DFT results

* Sn2GeSi5 (space group Pmm2): DFT-r2SCAN (remark: doubtful: the gap is so narrow that the bands may be inverted) hole mass (harmonic mean over directions) 0.154 m_e
* tetragonal S₄SrW (space group I4₁/a): vdW-DF2 hole mass (harmonic mean over directions) 1.609 m_e